DFT results

Compound & Symmetry & Theory & Mean electron mass [electron masses] \\
\hline
monoclinic BaCaSn$_{3}$O$_{8}$ & Cm & r2SCAN meta-GGA & 0.37 \\
rhombohedral LiInSn$_{2}$O$_{6}$ & R3 & r2SCAN meta-GGA & 0.27 \\
cubic CsKHgTe & F$\bar{4}$3m & GGA-PBEsol & 0.32 \\
tetragonal Mg$_{2}$LaNbO$_{6}$ & I4/m & GGA-PBEsol & 0.33 \\